formula; symmetry; functional; result
BiEuCa₂Na₃Sb₂; Amm2, no. 38; r2SCAN+rVV10 shifted to the HSE06 gap; "calculated offset of the absorption onset above the band gap 0.03 eV; threshold energy for direct absorption of 10 per micrometer 2.66 eV; absorption coefficient at 589 nm from direct transitions 5.4 per μm; photovoltaic efficiency limit of a 0.5 μm film from direct optical transitions 30.4 %"
TcTa; Pm3̄m, no. 221; r2SCAN meta-GGA; "Bader partial charge averaged over Ta sites 1.06 e; Bader partial charge averaged over Tc sites -1.06 e"